Calculated properties

## SrSi4O9(10-10) [P-6c2, hexagonal]
r2SCAN results
remark: may be polar
surface energy σ: 1.58 J m-2

## KCuZn12 intermetallic [Fm-3c, cubic], spin-orbit: if heavy
r2SCAN results
ρ(300 K) for 8 nm × 8 nm wire (r2SCAN, SOC-corrected where applicable): 52.3 μΩ·cm

## lithium vanadium oxide LiVO3 [C2/c, monoclinic]
r2SCAN results
K0: 20 GPa

## Ti8ON4 [P-4m2]
r2SCAN results
phonon-limited resistivity at 300 K along the most conductive direction (r2SCAN, with any spin-orbit correction): 77.50 μΩ·cm